ZrCo2P2 (space group No. 164), at 4.5 gigapascals; DFT (PBEsol) (remark: without LO-TO splitting); top optical phonon 433 cm-1
ordered In0.5Al0.25Ga0.25As0.5Sb0.5 (space group No. 6), +3% (001) biaxial strain; GAM (remark: without LO-TO splitting); top optical phonon 286 cm-1
FeAl (iron monoaluminide) (space group No. 74), at 2 gigapascals; PET-OMat-S (machine-learned potential) (remark: doubtful: it relaxed to a cell whose proportions differ from the given one's by over 8%; without LO-TO splitting); top optical phonon 380 cm-1
CaPdRuSi2 (space group I-4m2); DFT (PBEsol) (remark: without LO-TO splitting); top optical phonon 418 cm-1
ZrMn2O6 (space group No. 162), at 10 gigapascals; DFT (r2SCAN) (remark: not the ground state; without LO-TO splitting); top optical phonon 810 cm-1
CdSn3O4 (space group Amm2); rVV10 (remark: without LO-TO splitting); top optical phonon 468 cm-1
Ta2O5 (tantalum(V) oxide) (space group No. 12), -2% (100) biaxial strain; DFT (PBEsol) (remark: without LO-TO splitting); top optical phonon 1011 cm-1
Y2In2S (space group No. 166), -1% (0001) biaxial strain; DFT (r2SCAN) (remark: without LO-TO splitting); top optical phonon 317 cm-1
Ba3La (space group No. 139); DFT (PBEsol) (remark: without LO-TO splitting); top optical phonon 89 cm-1
ordered LaCoGe0.5Si0.5 (space group No. 99); hybrid DFT (HSE06) (remark: doubtful: it relaxed to a cell whose proportions differ from the given one's by over 8%; without LO-TO splitting); top optical phonon 267 cm-1
Ni7Ge (space group No. 225), +3.6% (001) biaxial strain; HSE12 (remark: doubtful; without LO-TO splitting); top optical phonon 256 cm-1
CsSnH (space group No. 40), strained +1.5% in shear between [010] and [100]; DFT (r2SCAN) (remark: without LO-TO splitting); top optical phonon 1568 cm-1
BaCuAs (space group No. 187), cell parameters taken from BaCuP; DFT (r2SCAN) (remark: without LO-TO splitting); top optical phonon 223 cm-1
Ca2AgAlTe4 (space group No. 121); DFT (PBEsol) (remark: without LO-TO splitting); top optical phonon 293 cm-1
BaLuCu2Ge2 (space group P-3m1); DFT (PBEsol) (remark: without LO-TO splitting); top optical phonon 215 cm-1
Mg2BN2Br (space group No. 15), at 2 gigapascals; DFT (PBEsol) (remark: without LO-TO splitting); top optical phonon 1753 cm-1